Computed values

## oxygen-vacancy–nitrogen complex near the interface of an amorphous HfO2 film on amorphous SiO2, in the amorphous HfO2, 5.5 Å away from interface 1
HSE06 results
remark: one site in one model; a lower structure may be missing; the passivant doesn't stay bonded at the defect; includes a wider rearrangement of the stack; an unsure charge correction; not checked against measurements
detachment energy of nitrogen as a free atom when the Fermi level lies at the valence band edge of amorphous HfO2: 8.55 eV